DFT results

crystal  space group  system  method  remark  result
L12-ordered CrPt₃  -  aluminum substituting for platinum (Al_Pt), site fraction 1/24  DFT (r2SCAN)  doubtful  net spin moment of the cell 24.02 μB
ZnO  F-43m  Ru substituting for Zn, 1 in 16  DFT-PBEsol  doubtful: the moment doesn't fit the electron count, so bands are partly filled on this k-mesh  net spin moment of the cell 4.406 μB; largest spin moment on one atom 2.675 μB
SrTa2O6  Pnma  Br substituting for O (site 2 of 4), 1 in 24  DFT (r2SCAN)  -  net spin moment of the cell 0.918 μB; largest spin moment on one atom 0.149 μB
anatase titanium dioxide  I4₁/amd  zinc substituting for titanium (Zn_Ti), site fraction 1/10  DFT (r2SCAN)  -  net spin moment of the cell 2 μB; largest spin moment on one atom 0.149 μB